First-principles data

wurtzite ZnO [P63mc]
functional: rigid-ion Morse (force field)
energy relative to the zinc blende structure: -20.66 meV/atom

GaP [P63/mmc]
functional: GFN1-xTB (tight binding)
energy relative to the zinc blende structure: 405.1 meV/atom